Simulation summary

4H-SiC, point defect As(Si), 4H polytype, quasi-cubic (k) Si site, charge +1, no free-carrier scattering, 1e20 defects/cm³, averaged over directions | HSE06 (partly with r²SCAN force constants) + T-matrix and Boltzmann transport (remark: the same calculation in r2SCAN missed its lab check on dopants that give free carriers; the defect's scattering is probably a little low) | lattice thermal conductivity at 300 K with a boundary scattering length of 20 nm 27.1 W m⁻¹ K⁻¹ | lattice thermal conductivity at 300 K with a boundary scattering length of 100 nm 61.0 W m⁻¹ K⁻¹ | lattice thermal conductivity at 300 K with a boundary scattering length of 1000 nm 118 W m⁻¹ K⁻¹